formula; symmetry; functional; remark; result
La3Pt; Pnma; r2SCAN meta-GGA; -; total magnetic moment per atom 0.0 μB/atom
Cr1 Ir1 Ni1 W1; Pmmm; r2SCAN meta-GGA; -; "(ρλ)_max (worst transport axis) 11.7 ×10⁻¹⁶ Ω m²; spin polarization of the current -17 %"
La1 Pa1 Te4; P2₁/m; HSE06 hybrid DFT; -; calculated energy band gap 0.0 eV
PdO2; R-3m; HSE06 hybrid DFT; -; calculated energy band gap 2.7 eV
Au2 Cl8 Hg1; C2/c; r²SCAN+rVV10; -; "Hg 5d PDOS per atom integrated over occupied states 10; Hg 5d-band center vs. VBM (occupied states) -5.24 eV; Au 5d PDOS per atom integrated over occupied states 9.0; Au 5d-band center vs. VBM (occupied states) -3.69 eV; Cl 3p PDOS per atom integrated over occupied states 5.4; Cl 3p-band center vs. VBM (occupied states) -1.90 eV"
Ag1 Pd1 V3; I4mm; r2SCAN meta-GGA; -; "V–V nearest-neighbor distance 2.55 Å; nearest-neighbour V–Pd distance 2.63 Å; nearest-neighbour V–Ag distance 2.79 Å"
Cu1 Nb2 Se4; P3m1; r²SCAN+rVV10; -; "width of the hyperbolic region 0.20 eV; average interband ε₂ between 800 and 2500 nm 3.2"
F5 Fr1 Tl4; C2/m; r2SCAN meta-GGA; -; E(VB) − E(VB−1) 0.16 eV
Ba2 Ce1 K3 O6; C2/m; r2SCAN meta-GGA; -; "mean Bader charge on potassium atoms 0.82 e; mean Bader charge on barium atoms 1.51 e; mean Bader charge on cerium atoms 2.26 e; mean Bader charge on oxygen atoms -1.29 e"
Al3 Sc2 Si2; C2/m; r2SCAN meta-GGA; -; "volume-normalised absorption cross-section of a small spherical particle in water over 400–700 nm 11 μm²/μm³; volume-normalised absorption cross-section of a small spherical particle in water over 700–1350 nm 4.3 μm²/μm³"
Hf3Ru; Immm; r2SCAN meta-GGA; -; average interband ε₂ between 800 and 2500 nm 35
Au4 Mg2 Ni1; I4/mmm; r2SCAN meta-GGA; -; "mean Bader charge on magnesium atoms 1.62 e; mean Bader charge on nickel atoms -0.10 e; mean Bader charge on gold atoms -0.79 e"
Br2 F1 Rb1 Sn1; P2₁/m; r²SCAN+rVV10; -; "Rb 4p PDOS per atom integrated over occupied states 6.0; Rb 4p-band center vs. VBM (occupied states) -9.65 eV; Sn 5s PDOS per atom integrated over occupied states 1.8; Sn 5s-band center vs. VBM (occupied states) -4.50 eV; Sn 5p PDOS per atom integrated over occupied states 1.2; Sn 5p-band center vs. VBM (occupied states) -3.17 eV"
B2 Co5 Hf2 Mn1; P4/mbm; r2SCAN meta-GGA; -; average volume per atom 11 Å^3/atom
Bi1 Sc1 Te1 Y1; R3m; r²SCAN+rVV10; -; "Y 4d PDOS per atom integrated over occupied states 2.1; centre of gravity of the occupied Y 4d states with respect to the Fermi energy -2.49 eV; Sc 3d PDOS per atom integrated over occupied states 1.8; centre of gravity of the occupied Sc 3d states with respect to the Fermi energy -2.57 eV; Bi 6s PDOS per atom integrated over occupied states 1.6; centre of gravity of the occupied Bi 6s states with respect to the Fermi energy -11.27 eV"
Ag3 Ga1 O8 Pd3; C2/m; r2SCAN meta-GGA; -; "Ag 4d contribution to N(EF) in states per eV per Ag atom 0.010; Pd 4d contribution to N(EF) in states per eV per Pd atom 0.079; Ga 4s contribution to N(EF) in states per eV per Ga atom 0.00; Ga 4p contribution to N(EF) in states per eV per Ga atom 0.009; O 2p contribution to N(EF) in states per eV per O atom 0.033"
Zr6RhIn; R-3; r2SCAN meta-GGA; -; "Zr 4d contribution to N(EF) in states per eV per Zr atom 1.12; Rh 4d contribution to N(EF) in states per eV per Rh atom 0.38; In 5s contribution to N(EF) in states per eV per In atom 0.036; In 5p contribution to N(EF) in states per eV per In atom 0.32"
Ag3 Ba1 La2; P4/mmm; r2SCAN meta-GGA; -; "mean Bader atomic volume of barium 30.1 Å3; mean Bader atomic volume of lanthanum 25.0 Å3; mean Bader atomic volume of silver 32.7 Å3"
Ag4 Pt5; I4/mmm; r2SCAN meta-GGA; -; "principal EFG component Vzz at the Ag site -1.98 ×10²¹ V/m²; EFG asymmetry (Ag) 0.68"
Ti4Co3Rh; R-3m; r2SCAN meta-GGA; -; "magnetic polarization J 0.37 T; spin polarization at EF 67 %"
Fe17 H3 Sm2; R3̄m; r2SCAN meta-GGA; -; "mean Bader charge on samarium atoms 1.53 e; mean Bader charge on iron atoms -0.09 e; mean Bader charge on hydrogen atoms -0.52 e"
Ga4GeSe7; Pc; HSE06 hybrid DFT; -; calculated energy band gap 2.6 eV
As1 Li2 Na1 Se4; I4̄2m; HSE06 hybrid DFT; -; calculated energy band gap 1.8 eV
Au3GeSb; C2/m; r2SCAN meta-GGA; -; "perceptual lightness L* 85; CIELAB red-green coordinate a* 0.00; CIE b* 3; C* value in CIELAB color space 3"
Al5 Ga1 Ir6; Cmmm; r2SCAN meta-GGA; -; "Ir 5d contribution to N(EF) in states per eV per Ir atom 0.30; Ga 4s contribution to N(EF) in states per eV per Ga atom 0.003; Ga 4p contribution to N(EF) in states per eV per Ga atom 0.069; Al 3p contribution to N(EF) in states per eV per Al atom 0.064"
La3 Pd4 Zn7; C2/m; r2SCAN meta-GGA; -; "width of the hyperbolic region 0.00 eV; average interband ε₂ between 800 and 2500 nm 47"
Cl6 Cs2 Fe1 Pb1; Immm; r²SCAN+U+rVV10; -; average electron effective mass 2.60 m_0
Ho2 O4 Se1 Si1; Pbcm; HSE06 hybrid DFT; 4f levels left out; calculated direct band gap 3.72 eV
C₆H₈N₆; C2/c; HSE06 hybrid DFT; -; "calculated direct band gap 4.72 eV; calculated band gap with SOC 4.60 eV"
Al2 Sr3 Zn7; R3̄m; r2SCAN meta-GGA; metallic, and in good metals electrons carry most of the heat; "bulk modulus divided by modulus of rigidity 2.03; speed of longitudinal sound waves 4.05 km s⁻¹; transverse sound velocity 2.21 km s⁻¹; Debye velocity 2.47 km s⁻¹; ΘD 268 K; κ_min 0.63 W/(m·K)"
Ni1 P1 Y1; P6₃/mmc; r2SCAN meta-GGA; -; average interband ε₂ between 800 and 2500 nm 18
Ag4 Ba3 Sn2; C2/m; r2SCAN meta-GGA; -; enthalpy of formation -0.4 eV per atom